r2SCAN meta-GGA predicts that a neutral Ba-site vacancy (7-fold site) in AgBa₂Cu in P1̄, triclinic (32-atom host supercell) has a density of states N(E) averaged over approximately EF ± 0.4 eV of 0.707 states/eV per atom.

r2SCAN meta-GGA gives an ordered Ta₀.₈Nb₀.₂(001) slab in I4/m, tetragonal (11.5 Å slab) a specific surface energy of 2.68 J/m².